Calculated properties

[r²SCAN] La₂RuSn₂ (C2/m): distance between the nearest ruthenium and tin atoms = 2.69 angstrom, distance between the nearest lanthanum and ruthenium atoms = 2.97 angstrom
[r²SCAN] Fe₅Co₃ (P4/mmm): distance between the nearest iron and cobalt atoms = 2.45 angstrom, closest Fe–Fe contact distance = 2.47 angstrom
[r2SCAN+rVV10] KGaSe₃ (P1): closest Se–Se contact distance = 2.38 angstrom, distance between the nearest gallium and selenium atoms = 2.39 angstrom, distance between the nearest potassium and selenium atoms = 3.30 angstrom
[r²SCAN] MgZn₂Ga₂ (I4/mmm): closest Zn–Zn contact distance = 2.39 angstrom, distance between the nearest zinc and gallium atoms = 2.58 angstrom, distance between the nearest magnesium and zinc atoms = 2.97 angstrom
[r²SCAN] WMoNi₄ (Pmmm): distance between the nearest molybdenum and nickel atoms = 2.53 angstrom, distance between the nearest tungsten and nickel atoms = 2.53 angstrom
[r2SCAN+U] PbZnNiO₄ (Imma): distance between the nearest zinc and oxygen atoms = 1.99 angstrom, distance between the nearest nickel and oxygen atoms = 2.08 angstrom, distance between the nearest lead and oxygen atoms = 2.13 angstrom
[r²SCAN] ZrMnC (P-62m): distance between the nearest manganese and carbon atoms = 2.23 angstrom, distance between the nearest zirconium and carbon atoms = 2.50 angstrom
[r²SCAN] Cs₂Mo₇O₂₂ (C2/c): distance between the nearest molybdenum and oxygen atoms = 1.69 angstrom, distance between the nearest cesium and oxygen atoms = 3.01 angstrom
[r2SCAN+rVV10] Sr2MgBi2 (Cmc21): distance between the nearest magnesium and bismuth atoms = 2.90 angstrom, distance between the nearest strontium and bismuth atoms = 3.32 angstrom
[r2SCAN+rVV10] LaAc₂ThP₄ (P2/m): distance between the nearest thorium and phosphorus atoms = 2.95 angstrom, distance between the nearest lanthanum and phosphorus atoms = 3.01 angstrom, distance between the nearest actinium and phosphorus atoms = 3.09 angstrom
[r2SCAN+rVV10] Cs₂ReI₅Br (I4mm): distance between the nearest rhenium and bromine atoms = 2.54 angstrom, distance between the nearest rhenium and iodine atoms = 2.72 angstrom, distance between the nearest cesium and iodine atoms = 3.99 angstrom
[r²SCAN] Mg₅NiPd₂In₂ (P4/mbm): distance between the nearest magnesium and nickel atoms = 2.64 angstrom, distance between the nearest magnesium and palladium atoms = 2.64 angstrom, distance between the nearest palladium and indium atoms = 2.84 angstrom
[r²SCAN] ZrPd₈Sn₂ (C2/m): distance between the nearest palladium and tin atoms = 2.64 angstrom, distance between the nearest zirconium and palladium atoms = 2.76 angstrom, closest Pd–Pd contact distance = 2.77 angstrom
[r²SCAN] CaCm₂S₄ (I4̄2d): nearest-neighbour distance d(Cm–S) = 2.81 angstrom, distance between the nearest calcium and sulfur atoms = 2.83 angstrom
[r²SCAN] YAgSe₂ (P3̄m1): distance between the nearest yttrium and selenium atoms = 2.87 angstrom, distance between the nearest silver and selenium atoms = 2.91 angstrom
[r2SCAN+U] K₂NiPuO₆ (I4/mmm): distance between the nearest nickel and oxygen atoms = 1.90 angstrom, distance between the nearest plutonium and oxygen atoms = 1.90 angstrom, distance between the nearest potassium and oxygen atoms = 2.80 angstrom
[r²SCAN] Y₁₀Ge₃Bi₃ (P6̄2m): distance between the nearest yttrium and germanium atoms = 2.99 angstrom, distance between the nearest yttrium and bismuth atoms = 3.04 angstrom, closest Y–Y contact distance = 3.07 angstrom
[r²SCAN] NaLiZn₂H₆ (C2/c): distance between the nearest zinc and hydrogen atoms = 1.60 angstrom, distance between the nearest lithium and hydrogen atoms = 1.89 angstrom, distance between the nearest sodium and hydrogen atoms = 2.18 angstrom
[r²SCAN] CaPd₃Sn₂ (Pnma): distance between the nearest palladium and tin atoms = 2.65 angstrom, distance between the nearest calcium and palladium atoms = 2.99 angstrom
[r2SCAN+U] Mn₂(HPO₃)F₂ (Pnma): distance between the nearest hydrogen and phosphorus atoms = 1.39 angstrom, distance between the nearest phosphorus and oxygen atoms = 1.53 angstrom, distance between the nearest manganese and fluorine atoms = 2.12 angstrom
[r2SCAN+rVV10] SrBi (P6₃/mmc): closest Bi–Bi contact distance = 3.38 angstrom, distance between the nearest strontium and bismuth atoms = 3.43 angstrom
[r²SCAN] Sc2IrCu (P4/mmm): distance between the nearest scandium and copper atoms = 2.79 angstrom, distance between the nearest scandium and iridium atoms = 2.79 angstrom
[r²SCAN] SrHgAl (Imm2): distance between the nearest mercury and aluminum atoms = 2.80 angstrom, distance between the nearest strontium and aluminum atoms = 3.29 angstrom, distance between the nearest strontium and mercury atoms = 3.32 angstrom
[r²SCAN] Ca3Ta3MoN8 (R-3m): distance between the nearest tantalum and nitrogen atoms = 2.11 angstrom, distance between the nearest molybdenum and nitrogen atoms = 2.14 angstrom, distance between the nearest calcium and nitrogen atoms = 2.41 angstrom